At the GGA-PBEsol level, TiPtCu in P-6m2, #187 shows an elastic constant C13 of 99.17 GPa, an elastic constant C33 of 351.3 GPa, an elastic constant C44 of 18.06 GPa, a Drude plasma energy (mean over directions) of 5.968 eV, a Drude plasma energy (in the basal plane) of 5.371 eV and a Drude plasma energy (along c) of 7.011 eV.

According to r²SCAN, hR24-WB3 in R-3m has a lowest optical phonon at the zone centre (negative if imaginary) of 189.8 cm⁻¹.